{"formula": "tetragonal LaVO4", "case": "+3% (100) biaxial strain", "xc": "DFT (PBEsol)", "remark": "doubtful", "mh* (harmonic average over directions) [m_0]": 1.463}
{"formula": "ZrVCN", "sg": "P4/mmm, No. 123", "case": "at the lattice parameters of ZrNbCN", "xc": "MACE-MPA-0 (machine-learned potential)", "c44 [GPa]": 117.4, "Poisson's ratio (Hill)": 0.208, "polycrystalline P-wave velocity [km/s]": 7.604, "transverse wave speed cT in a polycrystalline solid [km/s]": 4.615, "elastic-constant Debye temperature TD [K]": 667.5}
{"formula": "GaBAsSb", "sg": "Pmm2", "xc": "PET-OMat-S (machine-learned potential)", "bulk modulus B0 [GPa]": 73}
{"formula": "cubic RbPbBr3", "xc": "DFT (PBEsol)", "me* [m_0]": 0.18}
{"formula": "Cs2SnI6 double perovskite", "case": "under uniaxial strain of +2% in the [001] direction", "xc": "r2SCAN meta-GGA", "energy relative to the unstrained structure [meV per atom]": 0.553, "stress along the uniaxial loading direction (positive for tension) [GPa]": 0.196}
{"formula": "Ba2BiTaO6", "sg": "P21/c, No. 14", "xc": "vdW-DF-C09", "heat of formation [eV per atom]": -2.75}
{"formula": "MnCu5", "sg": "P2/m, No. 10", "case": "under uniaxial strain of +1.5% in the [001] direction", "xc": "DFT (PBE)", "net magnetization [μ_B/atom]": 0.60}
{"formula": "PdSnSb2", "sg": "R3m, No. 160", "case": "at the lattice parameters of NiSnSb2", "xc": "DFT (PBEsol)", "N(E) within ~0.2 eV of EF [states/eV per atom]": 0.496, "mean carrier speed at the Fermi energy [10⁵ m/s]": 7.095}